Calculated properties

## orthorhombic LuNiSi<sub>2</sub> (Cmcm)
r2SCAN results
plasma frequency: 4.87 eV
rms Fermi velocity: 6.63 ×10⁵ m/s
resistivity times mean free path: 14.6 ×10⁻¹⁶ Ω m²
lowest plasma frequency: 3.97 eV
highest plasma frequency: 5.30 eV
resistivity times mean free path along best axis: 12.4 ×10⁻¹⁶ Ω m²

## tetragonal PtCuAg<sub>2</sub> (P4mm)
r2SCAN results
plasma frequency: 6.94 eV
rms Fermi velocity: 9.40 ×10⁵ m/s
resistivity times mean free path: 9.83 ×10⁻¹⁶ Ω m²
lowest plasma frequency: 6.49 eV
highest plasma frequency: 7.15 eV
resistivity times mean free path along best axis: 8.87 ×10⁻¹⁶ Ω m²

## tetragonal TlBa<sub>2</sub>CuO<sub>5</sub> (P4/mmm)
r2SCAN results
plasma frequency: 2.24 eV
rms Fermi velocity: 2.75 ×10⁵ m/s
resistivity times mean free path: 30.0 ×10⁻¹⁶ Ω m²
lowest plasma frequency: 0.81 eV
highest plasma frequency: 2.68 eV
resistivity times mean free path along best axis: 21.3 ×10⁻¹⁶ Ω m²

## tetragonal TiVAu (P4/nmm)
r2SCAN results
plasma frequency: 1.88 eV
rms Fermi velocity: 1.40 ×10⁵ m/s
resistivity times mean free path: 22.7 ×10⁻¹⁶ Ω m²
lowest plasma frequency: 1.84 eV
highest plasma frequency: 1.96 eV
resistivity times mean free path along best axis: 21.7 ×10⁻¹⁶ Ω m²

## orthorhombic Y<sub>4</sub>BiAs<sub>2</sub> (Cmcm)
r2SCAN+rVV10 results
plasma frequency: 2.23 eV
rms Fermi velocity: 3.27 ×10⁵ m/s
resistivity times mean free path: 34.1 ×10⁻¹⁶ Ω m²
lowest plasma frequency: 1.27 eV
highest plasma frequency: 2.61 eV
resistivity times mean free path along best axis: 24.9 ×10⁻¹⁶ Ω m²

## La2RhPd3In2 (P3m1)
r2SCAN results
plasma frequency: 4.16 eV
rms Fermi velocity: 5.42 ×10⁵ m/s
resistivity times mean free path: 16.1 ×10⁻¹⁶ Ω m²
lowest plasma frequency: 3.02 eV
highest plasma frequency: 4.62 eV
resistivity times mean free path along best axis: 13.4 ×10⁻¹⁶ Ω m²

## tetragonal BaMg<sub>4</sub>Zn<sub>4</sub> (P4<sub>2</sub>/nmc)
r2SCAN results
plasma frequency: 3.82 eV
rms Fermi velocity: 5.12 ×10⁵ m/s
resistivity times mean free path: 19.1 ×10⁻¹⁶ Ω m²
lowest plasma frequency: 3.34 eV
highest plasma frequency: 4.04 eV
resistivity times mean free path along best axis: 17.3 ×10⁻¹⁶ Ω m²

## tetragonal YRhIn<sub>5</sub> (P4/mmm)
r2SCAN results
plasma frequency: 4.87 eV
rms Fermi velocity: 8.32 ×10⁵ m/s
resistivity times mean free path: 18.3 ×10⁻¹⁶ Ω m²
lowest plasma frequency: 4.04 eV
highest plasma frequency: 5.24 eV
resistivity times mean free path along best axis: 16.1 ×10⁻¹⁶ Ω m²

## monoclinic MnAu<sub>2</sub>Br<sub>6</sub> (C2/c)
r2SCAN+U+rVV10 results
plasma frequency: 1.47 eV
rms Fermi velocity: 2.12 ×10⁵ m/s
resistivity times mean free path: 52.5 ×10⁻¹⁶ Ω m²
lowest plasma frequency: 0.34 eV
highest plasma frequency: 2.31 eV
resistivity times mean free path along best axis: 22.0 ×10⁻¹⁶ Ω m²

## SrCa4Mg (Pmma)
r2SCAN results
plasma frequency: 2.37 eV
rms Fermi velocity: 3.06 ×10⁵ m/s
resistivity times mean free path: 29.5 ×10⁻¹⁶ Ω m²
lowest plasma frequency: 2.16 eV
highest plasma frequency: 2.67 eV
resistivity times mean free path along best axis: 23.9 ×10⁻¹⁶ Ω m²

## orthorhombic Sc<sub>2</sub>Rh<sub>5</sub>Si<sub>3</sub> (Cmc2<sub>1</sub>)
r2SCAN results
plasma frequency: 2.05 eV
rms Fermi velocity: 2.57 ×10⁵ m/s
resistivity times mean free path: 31.8 ×10⁻¹⁶ Ω m²
lowest plasma frequency: 0.81 eV
highest plasma frequency: 2.69 eV
resistivity times mean free path along best axis: 19.7 ×10⁻¹⁶ Ω m²

## tetragonal ScNi<sub>2</sub>Ge<sub>2</sub>Si (I4/mmm)
r2SCAN results
plasma frequency: 4.46 eV
rms Fermi velocity: 4.94 ×10⁵ m/s
resistivity times mean free path: 12.9 ×10⁻¹⁶ Ω m²
lowest plasma frequency: 3.74 eV
highest plasma frequency: 4.78 eV
resistivity times mean free path along best axis: 11.1 ×10⁻¹⁶ Ω m²

## orthorhombic MgZr<sub>6</sub>Rh<sub>5</sub> (Immm)
r2SCAN results
plasma frequency: 3.08 eV
rms Fermi velocity: 3.18 ×10⁵ m/s
resistivity times mean free path: 17.7 ×10⁻¹⁶ Ω m²
lowest plasma frequency: 2.70 eV
highest plasma frequency: 3.26 eV
resistivity times mean free path along best axis: 15.7 ×10⁻¹⁶ Ω m²

## tetragonal TiWRh<sub>6</sub> (P4/mmm)
r2SCAN results
plasma frequency: 5.46 eV
rms Fermi velocity: 5.82 ×10⁵ m/s
resistivity times mean free path: 10.2 ×10⁻¹⁶ Ω m²
lowest plasma frequency: 5.42 eV
highest plasma frequency: 5.52 eV
resistivity times mean free path along best axis: 10.2 ×10⁻¹⁶ Ω m²

## Sc3Ag3Au2 (P-62m)
r2SCAN results
plasma frequency: 3.21 eV
rms Fermi velocity: 3.60 ×10⁵ m/s
resistivity times mean free path: 19.5 ×10⁻¹⁶ Ω m²
lowest plasma frequency: 2.86 eV
highest plasma frequency: 3.82 eV
resistivity times mean free path along best axis: 16.4 ×10⁻¹⁶ Ω m²

## cubic Mg<sub>3</sub>Ni<sub>2</sub>Ge (Fd-3m)
r2SCAN results
plasma frequency: 4.22 eV
rms Fermi velocity: 4.92 ×10⁵ m/s
resistivity times mean free path: 14.2 ×10⁻¹⁶ Ω m²